At the rev-vdW-DF2 level, Al(hfac) adsorbed on Rh(100) (hfac: hexafluoroacetylacetonate) shows a total net Bader charge summed over the adsorbate atoms of 0.44 e, a work function change upon adsorption at one adsorbate per 1.82 nm² of 0.21 eV and a harmonic ν_max of the adsorbate of 2973 1/cm.

According to rev-vdW-DF2, CCCHCO on the (100) surface of iridium has a total net Bader charge summed over the adsorbate atoms of -0.64 e, a work function change upon adsorption at one adsorbate per 1.19 nm² of -0.02 eV and a harmonic ν_max of the adsorbate of 3032 1/cm.